DFT results

| formula | symmetry | method | remark | result |
|---|---|---|---|---|
| Pb1 Sn7 | P-43m | r²SCAN | - | atomic volume 36.2 Å³ per atom |
| As7 Au8 Bi1 O32 | C2 | HSE | - | calculated band gap 3.03 eV |
| Ni3 Pd1 Si4 | P2_1/m | r²SCAN | - | net magnetization 0.00 μ_B/atom |
| Cu63 Re1 | Fm-3m | r²SCAN | - | atomic volume 11.5 Å³ per atom |
| Cu1 Fe31 Pd32 | I4/mmm | r²SCAN | - | maximum atomic magnetic moment μ_max 3.36 μB; Js 1.45 T; magnitude of the spin polarisation P at the Fermi energy 52 %; lowest energy among non-FM spin configurations, referenced to FM 21 meV per magnetic atom |
| Cu1 O15 V6 | P1 | r²SCAN | the magnetic order is undecided | maximum atomic magnetic moment μ_max 0.21 μB; Js 0.01 T; magnitude of the spin polarisation P at the Fermi energy 47 %; lowest energy among non-FM spin configurations, referenced to FM 0.0 meV per magnetic atom |
| BiOS | I4/mmm | r2SCAN+rVV10 | - | formation energy -0.92 eV/atom |
| Ag2 Pd1 Pt3 S8 | P2/m | HSE | - | calculated direct band gap 1.54 eV; calculated band gap with SOC 1.09 eV |